compound; space group; system; functional; remark; E_surf [J/m²]
GeSiS4; I-4; (100) surface; r2SCAN+rVV10; may be polar; 0.77
La₂Rh₃Ge (lanthanum rhodium germanide); R3̄m, no. 166; (202̄5) face; DFT-r2SCAN; perhaps lowered by a distortion; 1.15